First-principles data

Compound, Symmetry, Functional, Result
tetragonal NbRh2Ta5, "P-4m2, tetragonal", r²SCAN, average Bader charge of Ta 0.60 e; average Bader charge of Nb 0.67 e; average Bader charge of Rh -1.82 e
cubic Ca4O19Sb6, "I23, cubic", r²SCAN, average Bader charge of Ca 1.66 e; average Bader charge of Sb 3.08 e; average Bader charge of O -1.32 e
hexagonal As2CoHf3Zr3, "P-62m, hexagonal", r²SCAN, average Bader charge of Hf 0.90 e; average Bader charge of Zr 1.07 e; average Bader charge of Co -2.20 e; average Bader charge of As -1.86 e
trigonal NiZn6Zr2, "P-3m1, trigonal", r²SCAN, average Bader charge of Zr 1.42 e; average Bader charge of Ni -0.53 e; average Bader charge of Zn -0.38 e
tetragonal AgPd6Ti, "P4/mmm, tetragonal", r²SCAN, average Bader charge of Ti 1.62 e; average Bader charge of Pd -0.29 e; average Bader charge of Ag 0.13 e
triclinic CaNiO8P2Sr, "P-1, triclinic", r²SCAN+U, average Bader charge of Sr 1.71 e; average Bader charge of Ca 1.62 e; average Bader charge of Ni 1.40 e; average Bader charge of P 3.86 e; average Bader charge of O -1.56 e
orthorhombic Au4Sc2Zn2Zr, "Amm2, orthorhombic", r²SCAN, average Bader charge of Sc 1.67 e; average Bader charge of Zr 1.73 e; average Bader charge of Au -1.32 e; average Bader charge of Zn 0.10 e
orthorhombic Au3Ca3In, "Pnma, orthorhombic", r²SCAN, average Bader charge of Ca 1.40 e; average Bader charge of Au -1.36 e; average Bader charge of In -0.12 e